Simulation summary

Q: What does r2SCAN give for cubic iridium (Fm-3m) (under [211] uniaxial tensile stress) (remark: past the first instability in r2SCAN)?
A: The transverse strain (perpendicular to the load and to [01-1], at 7.5% tensile strain) is -1.6 %, the transverse strain (perpendicular to the load and to [01-1], at 10% tensile strain) is -2.2 %, the transverse strain (perpendicular to the load and to [01-1], at 12.5% tensile strain) is -2.9 %, the transverse strain (perpendicular to the load and to [01-1], at 15% tensile strain) is -3.7 % and the transverse strain (perpendicular to the load and to [01-1], at 17.5% tensile strain) is -4.6 %.